Simulation summary

SrTaSbO6 in P312 by HSE06 → ΔEf -2.48 eV per atom
Sc₂TiO₅ in Cmcm by r2SCAN+rVV10 → ΔEf -3.70 eV per atom